We ran DFT (PBEsol) on AgY$_{2}$KO$_{4}$ (C2/m, No. 12) (biaxially strained by -2.4% in the (010) plane) and found that its volume is 14.3 Å³ per atom.